Mg replacing Ni at a (110) twin boundary in NiSi (MnP-type), solute coverage of 2.94 nm⁻² by DFT (r2SCAN) (remark: the solute changed the boundary's structure) → min. Mg-Si interatomic distance, d$_{min}$ 2.50 Å, min. Mg-Ni interatomic distance, d$_{min}$ 2.54 Å, q$_{Bader}$(Mg solute) 1.61 e, Δδ$_{n}$ (normal expansion, relative to clean GB) 0.22 Å